Computed values

Crystal, Case, Theory, Remark, Result
a Si dangling bond (backed by three C) near the interface of nitrided SiO2 on the polar faces of 4H-SiC, "0.7 Å into the 4H-SiC from interface 1, the Si face, (0001), of 4H-SiC against nitrided SiO2, total charge 0, reaction: Si-H → bare Si + H in a nearby bond", HISS, one path at one site in one model; the bonds that change differ from those named; the same calculation in HSE06 missed its lab check, "ΔE‡ (forward) 4.55 eV; reverse barrier 0.36 eV; energy difference between final and initial states, E_f − Ei 4.18 eV"
a Si dangling bond (backed by two Si and one O) near the interface of HfO2/SiO2 on Si(001), "0.6 Å into the Si from interface 1, the upper (001) face of Si against SiO2, total charge 0, reaction: Si• + HCl → Si-Cl + H", HSE06, "one path at one site in one model; the released atom ends up bonded, not free; not checked against measurements", ΔE‡ (forward) 0.53 eV